DFT results

r2SCAN on HSE06 geometries predicts that a complex of scandium substituting for hafnium and titanium substituting for hafnium (ScHf–TiHf) in orthorhombic hafnium(IV) oxide (space group Pca2_1) (charge 0, spin 1/2, about C1 symmetry, nucleus: O with 1 Ti at 2.03 Å, 1 Hf at 2.30 Å and 1 Sc at 2.38 Å, with the most spin) (remark: a lower, rearranged state exists; the electron may be partly the host's own) has a quadrupole coupling eQVzz/h of ¹⁷O of -11.8 MHz and a net spin on the atom (in its Voronoi cell) of 0.748 electrons.